Simulation summary

We ran HSE06-D3(BJ)//r2SCAN+rVV10 with a ωB97M-V cluster correction on the etch step (*O)SiF3 + ClF3(g) → *OClF2 + SiF4(g) (ClF3 breaking the last Si-O back bond; once the site has reacted with 2 HF) on amorphous SiO$_2$ with a surface F coverage of 4.1 nm⁻² (initial d(Si-F) = 1.56, 1.57, 1.57 Å and d(Si-O) = 1.60 Å at the reacting Si, 1.60 Å bond broken, cell area 1.45 nm²) (remark: not checked against measurements; one patch of a glass that a learned potential made; one site of one small amorphous model; the surface is metastable, as it has a lower form) and found that its reactant adsorption energy (negative if bound) is -0.33 eV, its ΔE$_{rxn}$ with reactants and products at infinite separation is 0.52 eV and its energy change on forming the adsorbed products from the separated reactants is 0.14 eV.